compound, space group, case, theory, remark, result
silver monohydride, #186, -, MACE-MPA-0+D3(BJ) (machine-learned potential), -, Voigt–Reuss–Hill shear modulus 26.71 GPa; Young's modulus E in the Hill approximation 73.51 GPa; elastic constant C11 135.3 GPa; elastic constant C12 81.94 GPa; elastic constant C13 79.95 GPa; elastic constant C33 135.5 GPa
Li2NbO6Ta, #5, uniaxially strained by -0.5% along [010], SevenNet-l3i5+D3(BJ) (machine-learned potential), -, V/N 11.9 Å³ per atom
EuSnZn, #71, -, PBEsol, -, crystal density 7.830 g/cc; ⟨d_NN⟩ 2.820 Å; cell length a 4.617 Å; unit cell dimension b 7.551 Å; unit cell dimension c 8.177 Å; average Sn-site bond length (3 nearest neighbors) 2.754 Å
Ag2FeO3Rb, #62, -, PBE+U, -, highest spin magnetic moment among all atomic sites 4.130 Bohr magnetons
GaAlP2, P3m1, -, r²SCAN, -, K_0 89 GPa
BeFeNi2, #123, "(001) biaxial strain, ε = +1.5%", optB88-vdW, -, calculated E_gap 0.00 eV
GdYBr6, -, "sheet, +1% biaxial strain in its plane", HSE06, -, E_vac − E_VBM 8.45 eV
Ba3HfS9Sn2, #65, at the lattice parameters of Pb3HfSn2S9, PBEsol, doubtful, average DOS within approximately ±0.4 eV of the Fermi level 0.203 states/eV per atom